Computed values

orthorhombic Al₃Cu₂Rh [Cmmm, orthorhombic] was studied in r2SCAN, where its mass density equals 6.605 g/cm3, its nearest-neighbor distance averaged over all atoms equals 2.565 Å, its a-axis length equals 4.152 Å, its cell length b equals 12.47 Å, its c-axis lattice parameter equals 3.020 Å and its mean Cu-site bond distance (CN = 8) equals 2.566 Å.
ZrSeS4 [P2/m] was studied in r²SCAN+D3(BJ), where its mass density equals 3.729 g/cm3, its nearest-neighbor distance averaged over all atoms equals 2.517 Å, its a-axis length equals 5.796 Å, its cell length b equals 3.621 Å, its c-axis lattice parameter equals 6.332 Å and its conventional unit cell angle β equals 90.11 °.